crystal; case; method; remark; activation barrier from reactants adsorbed at infinite separation [eV]
reaction Rh(MeCp)(chd)* + H* → Rh(chd)* + MeCpH* on Rh(211); MeCpH: 1-methylcyclopentadiene, chd: 1,3-cyclohexadiene; RPBE//rev-vdW-DF2; "an adsorbate's ring lies on the surface, and has nearly left its metal; the saddle is only one stage's, and another may be higher; a lower path, on which other bonds change too, may exist; DFT didn't follow the whole path"; 1.05
conversion of surface-bound cyclo[CCCH₂CH₂CCCH₂CH₂] to cyclo[CCCH₂CH₂CCCH₂CH] by O adatoms, with OH* as co-product, on Ir(100); -; rev-vdW-DF2; this method missed its lab check; 1.04